First-principles data

PBEsol at r2SCAN's lattice predicts that H<sub>i</sub>–F<sub>O</sub> in HfZrO<sub>4</sub> in Pc (polar orthorhombic phase, Hf and Zr in alternate (001) planes, charge -2, at a 3-fold site of O, C1 symmetry) has a d<sub>min</sub>(H–Zr) at the defect (96-atom host supercell, 1 k-point) of 1.919 Å and a d(F–Hf) at the defect (96-atom host supercell, 1 k-point) of 2.184 Å.